Formula  System  Functional  Remark  Result
surface step SiH2F(ads) → SiH2(ads) + F(ads) on CsCl-structured RuSi(110) with mixed Ru/Si termination  -  rev-vdW-DF2  not checked against measurements  energy change of the surface reaction, each species adsorbed on its own 0.89 eV
otherwise clean GaAs(001)-c(4×4)β  reaction C2H5* → H* + C2H4(g) (β-hydride elimination; the group's β H atom goes to a surface As atom that is bonded to its site) at the two atoms of one dimer (As-C2H5 and bare As), the dimer is the middle one of its block, 1.28 nm² cell  HSE06-D3(BJ)//r2SCAN+rVV10  not checked against measurements; other bonds change too  ΔE_rxn (separated products) 1.82 eV; reaction energy to the adsorbed products, before desorption 1.61 eV; product desorption energy 0.21 eV
Si(100)-(2×1):H with one H on each dimer atom  etch step (*Si)SiF3 + HCl(g) → *SiH + SiClF3(g) (HCl breaking the last Si-Si back bond; once the site has reacted with 2 HF), in-plane supercell area: 1.18 nm2  r2SCAN+rVV10  not checked against measurements; other bonds change too  reaction energy from the separated reactants to the adsorbed products, before desorption -0.35 eV
the reaction Al(C2H5)F2* → Al(C2H5)F* + F* on Al/Ni-terminated NiAl(110)  -  optB88-vdW//rev-vdW-DF2  this method puts whole depositions too far uphill  energy change of the surface reaction, each species adsorbed on its own 0.72 eV
amorphous SiO2 with 4.1 OH/nm²  reaction O-H* + HfCl4 → O-HfCl3* + HCl at a full inhibitor layer of butanoic acid (bound by nPrCOOH + OH* → C4H7O2* + H2O; 3.4 per nm²), less one molecule per cell,, 1.45 nm² periodic slab model  ωB97M-V//r2SCAN+rVV10  not checked against measurements; one patch of a glass that a learned potential made; the separated products may be too high; the slab has a lower form  overall energy change of reaction from isolated reactants to isolated products -0.72 eV
Al(CH3)_ads + H_ads → Al_ads + CH4_ads on the (321) surface of molybdenum  -  rev-vdW-DF2  this method puts whole depositions too far uphill  energy change of the surface reaction, each species adsorbed on its own 0.41 eV
hydrogenated amorphous silicon carbide (SiC:H) with 42% H (modelled as Si40C44H60)  reaction Si-H + H2 → Si-H + H2 of one molecule with one Si-H bond, at one 1.48 Å bond picked as typical, with the attacked Si bonded to H at 1.48, C at 1.85, C at 1.87 and C at 1.89 Å, and the leaving H to 1 Si  PBE0-D3(BJ) on r2SCAN+rVV10 geometries  the same calculation in r2SCAN+rVV10 missed its lab check on reaction energies; the glass is a bond-switching model; an exchange, so it measures only a rearrangement of the glass  net reaction energy (zero at infinitely separated molecule and glass, byproduct evolved as free gas, exothermic negative) 0.00 eV
CH3NC(CH3)NCH + O → CH3NC(CH3)NC + OH reaction with all species adsorbed on Ru(10-15)  -  RPBE//rev-vdW-DF2  not checked against measurements  energy change of the surface reaction, each species adsorbed on its own -0.31 eV
reaction Al(C2H5)(Cp)* → Al(Cp)* + C2H5* on Al/Ir-terminated IrAl(110)  -  optB88-vdW//rev-vdW-DF2  this method puts whole depositions too far uphill  energy change of the surface reaction, each species adsorbed on its own 0.26 eV
the reaction Ti(N(CH3)2)2Cl2* → Ti(N(CH3)2)2Cl* + Cl* on Si-terminated C54-TiSi2(111)  -  optB88-vdW//rev-vdW-DF2  this method puts whole depositions too far uphill  energy change of the surface reaction, each species adsorbed on its own 0.56 eV
hydroxylated monoclinic ZrO2(-111), with 4.5 bridging OH per nm²  reaction C4H10O3P* + H2O → BuPO3H2 + OH* at a full inhibitor layer of butylphosphonic acid (bound by BuPO3H2 + OH* → PC4H10O3* + H2O; 4.5 per nm²), 1.33 nm² cell  r2SCAN+rVV10  this method missed its lab check on layers' densities and losses; the reference surface relaxed to a lower form  energy change of reaction from isolated reactants to adsorbed products 0.32 eV
decomposition of the OH adsorbate to H and O adatoms on rhodium (211)  -  RPBE//rev-vdW-DF2  not checked against measurements  energy change of the surface reaction, each species adsorbed on its own 0.14 eV
the reaction C2H6* → 2 CH3* on Si-terminated hexagonal MoSi2(10-11)  -  optB88-vdW//rev-vdW-DF2  not checked against measurements  energy change of the surface reaction, each species adsorbed on its own -0.44 eV
*CHCHO → *C2H2 + *O over Pt(111)  -  RPBE//rev-vdW-DF2  not checked against measurements  energy change of the surface reaction, each species adsorbed on its own 0.63 eV
bare W(110)  reaction Hf(NMe2)4 → C8H23HfN4* + H* (by C-H scission; Hf(NMe2)4 = tetrakis(dimethylamido)hafnium) at a full inhibitor layer of butyl(dimethylamino)dimethylsilane (bound by SiMe2(nBu)(NMe2) → SiC8H20N* + ½ H2; 2.0 per nm²), 1.48 nm² cell  r2SCAN+rVV10  not checked against measurements; the inhibitors move aside, over an unknown barrier  energy change of reaction from isolated reactants to adsorbed products -0.05 eV
amorphous Si3N4 with 4.3 NH2 and 4.3 NH per nm²  reaction N-H* + Hf(OtBu)4 → N-Hf(OtBu)3* + tBuOH (Hf(OtBu)4 = tetrakis(tert-butoxo)hafnium) at a full inhibitor layer of butanal (bound by butanal → C4H8O*; 0.9 per nm²), 1.16 nm² cell  HSE06-D3(BJ)//r2SCAN+rVV10  not checked against measurements; its edge-sharing tetrahedra may be unusually reactive; one patch of a glass that a learned potential made; the separated products may be too high; the slab has a lower form  overall energy change of reaction from isolated reactants to isolated products -0.75 eV